DFT results

Compound, Symmetry, Case, Functional, Remark, Result
orthorhombic aluminium tetraoxycarbide (Al4CO4), Cmc21, "Pt atom occupying an Al lattice site (PtAl) (site 1 of 3), 1 in 24", LDA, -, calculated widest gap near the Fermi level 1.949 eV; calculated gap between filled and empty levels 0.285 eV
cubic Ti-Ir-Zn-Ga compound TiIrZnGa(110) slab, F-43m, 6.5 Å film, HSE06, -, calculated band gap 0.00 eV
cubic Ba-Sr-Pd-Ag compound BaSrPdAg(110) slab, F-43m, 8.1 Å film, r2SCAN, -, density of states within about 0.2 eV of the Fermi level 0.630 states/eV per atom
Sr2PdCuAs2, P-6m2, -, r2SCAN, -, lattice constant a 4.263 Å; lattice constant c 8.801 Å; density 5.936 g/cm³; mean distance to the nearest neighbour 2.739 Å; shortest distance between two atoms 2.461 Å
trigonal Hf3Ti2Se10 (hafnium titanium selenide), P-3m1, "N atom occupying a Se lattice site (NSe) (site 3 of 5), 1 in 30", HSE06+D3(BJ), doubtful: it includes the strain energy of another functional's geometry, substitution energy 1.08 eV
tetragonal Ca-Ag compound Ca3Ag2(100) slab, P4/mbm, 12.0 Å film, HSE12s+SOC, -, work function 2.94 eV
Mg-Y-Ir-Au compound Mg3Y3Ir2Au, -, "(10-10)-cut slab, about 13 Å thick (on the ordered crystal's own axes), with Sc for the outermost Y", HSE06, -, density of states within about 0.2 eV of the Fermi level 0.510 states/eV per atom
tetragonal La3Fe2B2N3(100) slab, I4/mmm, 7.3 Å film, LDA, -, magnetic moment 0.38 μB/atom
Pt4AuCu, P4/mmm, -, PET-OMat-S (machine-learned potential), -, formation energy -0.03 eV/atom
rhombohedral disodium hexachloropalladate (Na2PdCl6), R-3, "freestanding sheet, 3 layers", HSE06+D3, -, ionization potential 8.73 eV
monoclinic Fe-Co compound FeCo2(001) slab, C2/m, 7.9 Å film, r2SCAN, -, work function 4.13 eV
InGaAl3As5, Cm, -, HSE06, -, calculated smallest direct gap 1.893 eV
tetragonal Ca-In compound Ca5In, P4/mmm, "neutral interstitial In (In_i), 24-atom cell, Ca-rich", PET-OMAD-S (machine-learned potential), -, formation energy 1.21 eV
rhombohedral Sc2In3N5 (scandium indium nitride), R3m, "neutral vacancy on the Sc sublattice (VSc) (site 2 of 2), 30-atom cell", r2SCAN, -, net spin moment of the cell 3 μB; largest spin moment on one atom 0.732 μB
rhombohedral K2HF, R-3m, -, PBEsol, without LO-TO splitting, highest zone-center phonon 699 cm-1
orthorhombic Al5Ge (aluminum germanide), Cmmm, "neutral Ge-on-Al antisite defect (GeAl) (site 3 of 3), 36-atom cell, Al-rich", r2SCAN+rVV10, doubtful: it includes the strain energy of another functional's geometry, formation energy -0.08 eV
tetragonal CaNiRuGe2 (calcium nickel ruthenium germanide), I-4m2, "(100) slab, 4.0 Å film", vdW-DF-C09, doubtful: it includes the strain energy of another functional's geometry, surface energy 1.76 J/m2
Sc2AgZn, P4/mmm, "Ti substituting for Sc, 1 in 16", r2SCAN, -, density of states within about 0.4 eV of the Fermi level 0.736 states/eV per atom; spin polarisation near the Fermi level 3.61 %; net spin moment of the cell 2.097 μB; largest spin moment on one atom 1.405 μB
orthorhombic Ti-Ru-Ir compound Ti6Ru5Ir(001) slab, Immm, 12.9 Å film, HISS, doubtful: it includes the strain energy of another functional's geometry, surface energy 3.08 J/m2
Ta2Mo4C5, P1, -, SOGGA, doubtful: it includes the strain energy of another functional's geometry, formation energy -0.26 eV/atom
tetragonal YCo2Ge2 (yttrium cobalt germanide), P4/nmm, "(100) slab, 4.0 Å film", HSE06, -, calculated band gap 0.00 eV
tetragonal Sr-Cu-In compound SrCuIn3, I4mm, -, MACE-MPA-0 (machine-learned potential), -, volume 25.6 Å³/atom
InGaAl2Sb4, P-42m, "Ge substituting for In, 1 in 6", SOGGA11, -, density of states within about 0.4 eV of the Fermi level 0.419 states/eV per atom
orthorhombic Ca-Mg-Ir compound CaMg2Ir, Cmcm, -, PBEsol, -, lowest optical phonon at the zone centre (negative if imaginary) 57.43 cm⁻¹